First-principles data

Crystal  Case  Method  Remark  Result
amorphous GaZnO_x (Ga/Zn = 1/1)  O atom (bonded to 1 Ga and 2 Zn; to 2 Ga and 1 Zn without the defect; 3.07 Å from the defect) at an O vacancy (charge 0; the missing O was bonded to 2 Ga and 1 Zn; nearest metals Ga at 1.5 Å, Ga at 1.7 Å, Ga at 3.5 Å, Ga at 3.6 Å and Zn at 3.6 Å)  HSE06 on r²SCAN geometries  such values missed their lab check; a learned potential made the glass; includes a lasting rearrangement of the glass  C_Q(¹⁷O) -3.66 MHz
amorphous In-Ga-Zn oxide (In:Ga:Zn = 3:1:1)  O atom (bonded to 2 In and 1 Ga; 3.91 Å from the defect) at an O vacancy with one H 3.9 Å away (charge -1; as H on metal; the missing O was bonded to 2 In and 1 Zn; the metals nearest to the vacant site are Ga at 1.1 Å, Zn at 1.8 Å, Zn at 2.0 Å, In at 3.3 Å and Zn at 3.4 Å)  HSE06 on r²SCAN geometries  such values missed their lab check; a learned potential made the glass; it may ionize in a larger cell; metals trap two of the electrons, and in HSE06 such forms are almost never as stable as charge +1  C_Q(¹⁷O) 5.67 MHz
a-InGaZnO (In:Ga:Zn = 2:1:3)  O atom (of a hydroxyl; neighbours Zn at 1.93 Å (which has 4 O), Zn at 2.08 Å (5 O), Zn at 2.14 Å (5 O); H at 0.976 Å; 0.98 Å from the defect) at interstitial H (charge -1; as a hydroxyl; nearest metals Zn at 2.3 Å, Zn at 2.4 Å, Zn at 2.5 Å, Zn at 2.6 Å and In at 2.8 Å)  r2SCAN  such values missed their lab check; a learned potential made the glass; metals trap two of the electrons, and in HSE06 such forms are almost never as stable as charge +1; includes a lasting rearrangement of the glass  C_Q(¹⁷O) -5.08 MHz; quadrupolar asymmetry 0.38